DFT results

InNiSn in P4/nmm, No. 129 by DFT-HSE06 (remark: doubtful: it includes the strain energy of another functional's geometry) → enthalpy of formation -0.2 eV per atom
PdAg2 in P-3m1, No. 164 by DFT-r2SCAN → enthalpy of formation -0.1 eV per atom
SrPbCu2P2 in P-3m1, No. 164 by DFT-HSE06 → enthalpy of formation -0.5 eV per atom
MgPt2Ni in Cmmm, No. 65 by DFT-r2SCAN → enthalpy of formation -0.5 eV per atom
Sr2As2O2Te3 in C2/m, No. 12 by MACE-MPA-0 (machine-learned potential) → enthalpy of formation -1.4 eV per atom
Ca3La3AsP2S3 in Cm by PET-MAD-S 1.6 (machine-learned potential) → enthalpy of formation -2.1 eV per atom
ScSb3Se4Te2 in Cm, No. 8 by DFT (LDA) (remark: doubtful: it includes the strain energy of another functional's geometry) → enthalpy of formation -0.5 eV per atom
Zr3SeS in Cmcm, No. 63 by DFT (LDA) (remark: doubtful: it includes the strain energy of another functional's geometry) → enthalpy of formation -1.2 eV per atom
Rh3CuNi4 in P4/mmm, No. 123 by MACE-MPA-0 (machine-learned potential) → enthalpy of formation 0.0 eV per atom
Au4AgSn3 in Pmm2, No. 25 by PET-MAD-S 1.6 (machine-learned potential) → enthalpy of formation -0.1 eV per atom
PdS6F2 in C2/m, No. 12 by DFT (LDA) (remark: doubtful: it includes the strain energy of another functional's geometry) → enthalpy of formation -0.6 eV per atom
Mg2NiCu in Fm-3m, No. 225 by DFT-PBEsol → enthalpy of formation -0.1 eV per atom